Computed values

1. orthorhombic gallium(III) sulfide (Cmc2₁, No. 36), (110) surface plane: r²SCAN surface energy 0.34 J/m2
2. tetragonal NbRhO₄ (I4₁md, No. 109): r²SCAN density 6.41 g/cm³, energy above competing phases 12 meV/atom, cohesive energy 5.94 eV/atom
3. monoclinic SnCdAg₂Se₂S₂ (C2, No. 5): r2SCAN+rVV10 volume 25.8 Å³/atom
4. tetragonal Sn₈Ru₁₆Ta₆Ti₂Sr₄K (I4/mmm, No. 139): r2SCAN+rVV10 density 9.19 g/cm³, energy above competing phases 46 meV/atom, cohesive energy 5.98 eV/atom, states at Fermi level 0.27 per eV per atom